Formula, Symmetry, System, Method, Remark, Result
lithium tantalum oxide LiTaO3, R3c, "cleavage fracture on (01-12) planes, LiNbO3 prototype, cleavage through the 1.03 Å interlayer gap, complementary Li and O terminations", DFT-r2SCAN, may depend on the slab's thickness, largest site magnetic moment with the two halves moved rigidly far apart 0.10 Bohr magnetons
cobalt-doped wurtzite ZnO (4.17% of cation sites), -, "zero pressure, single Zn46Co2O48 SQS realization, uniform (no nucleation or domain walls) switching through the layered hexagonal structure", DFT-PBEsol, "not checked against measurements; a structure has almost no gap, so the k-mesh may be too coarse", "energy barrier for polarization reversal 121.8 meV per formula unit; reaction energy of polarization switching, E_final − E_initial, without dopant rearrangement 0.0 meV per formula unit"
InAlP2 in space group P-4m2 doped to 3.4×10²⁰ cm⁻³ with C on the P sublattice (1.56% of sites), -, "periodically doped ordered alloy, neutral impurities, r2SCAN cell parameters from before doping, excluding SOC", TASK on r2SCAN geometries, not checked against measurements, "rms hole–impurity matrix element times supercell volume at momentum transfer 0.48 Å⁻¹, 0.17 eV from the band edge 59 eV Å³"
"HfO2 in the antipolar Pbca structure, dual-substituted on the cation sublattice with 9.38% La and 9.38% V", -, "fully relaxed, single Hf26La3V3O64 SQS", DFT (LDA), not checked against measurements, "pseudocubic short-axis length 4.978 Å; pseudocubic lattice parameter bpc, with apc ≤ bpc ≤ cpc 5.033 Å; longest pseudocubic lattice parameter 5.189 Å"